First-principles data

Q: What does DFT-LDA give for Mo2CP (space group P63/mmc)?
A: The volume is 12.1 Å³/atom.

Task: estimate the r2SCAN meta-GGA result for ZrPb2CGe2 (space group I-4m2).
Answer: formation energy 0.73 eV/atom